PET-MAD (on structures that it relaxed, not DFT) gives a (0 1 0)-oriented surface of In2NiY (Cmcm) a dissociative adsorption barrier of gas-phase NH3 (MLIP, on MLIP-relaxed structures) of 0.00 eV and a dissociation barrier of adsorbed NH3 (MLIP, on MLIP-relaxed structures) of 1.10 eV.
PET-MAD (on structures that it relaxed, not DFT) predicts that the (101) surface of YCoC (P42/mmc) has a dissociative adsorption barrier of gas-phase NH3 (MLIP, on MLIP-relaxed structures) of 0.00 eV and a dissociation barrier of adsorbed NH3 (MLIP, on MLIP-relaxed structures) of 0.66 eV.
PET-MAD (on structures that it relaxed, not DFT) predicts that a (11-21)-oriented surface of AgLaSi (P-62m) has a dissociative adsorption barrier of gas-phase NH3 (MLIP, on MLIP-relaxed structures) of 0.00 eV and a dissociation barrier of adsorbed NH3 (MLIP, on MLIP-relaxed structures) of 0.58 eV.
PET-MAD, on structures that it relaxed and DFT didn't gives a (0 0 1)-oriented surface of ZrYGe (I4/mmm) (remark: on (001), nearest to Ge and Y) a dissociative adsorption barrier of gas-phase NH3 (MLIP, on MLIP-relaxed structures) of 0.06 eV, a dissociation barrier of adsorbed NH3 (MLIP, on MLIP-relaxed structures) of 0.95 eV and an energy of the NH3 dissociation transition state, optimised and evaluated with a machine-learned interatomic potential of 0.06 eV.